DFT results

Q: What does DFT-PBEsol give for CdZnW₂O₈ [P2] (+2.4% axial strain in the [100] direction)?
A: The a-axis lattice constant is 4.954 Å, the unit-cell parameter b is 5.786 Å, the unit-cell parameter c is 4.971 Å, the mass density is 7.851 g/cm³, the nearest-neighbor distance averaged over all atoms is 1.898 Å and the smallest first-neighbour distance of zinc is 2.061 Å.

Task: estimate the HSE06@PBE result for LiBiSn₂O₆ [R3] (pressure: 2 GPa).
Answer: calculated bandgap 3.13 eV